Computed values

1. Hf-W-Co compound HfWCo [Fmmm], (110) slab, 4.3 Å thick: BLYP density of states within about 0.2 eV of the Fermi energy 1.315 states/eV per atom